Simulation summary

Compound  System  Theory  Remark  E_seg relative to the same defect in bulk WSi2 (negative = bound) [eV]
diffusion of the interstitial N along the coincidence interface of tetragonal WSi2(110) with Si-terminated 3C-SiC(111)  coincidence-site match of 4:9 surface cells, θ = 0.2°, SiC strain -1.7%, -2.5%  DFT (PBEsol)  the same calculation in r2SCAN missed its lab check; an idealized interface  -3.55